When a Cl atom (in ClF2; bonded to 2 F, and to O of the surface) of reacted ClF3 (split into ClF2 (on O and Zn) and F (on Zn)) on hydroxyl-terminated wurtzite ZnO(0001) with bridging OH at a surface density of 5.6 nm⁻² (coverage 0.92 per nm²) is calculated with r²SCAN+rVV10 (remark: the slab has an unscreened polarization field; other products may be lower), the minimum Cl–F bond length is 1.82 Å, the longest Cl–F bond is 1.97 Å, the adsorbate–surface Cl–O bond length is 1.53 Å and the height relative to the topmost heavy atom of the surface before adsorption is 1.2 Å.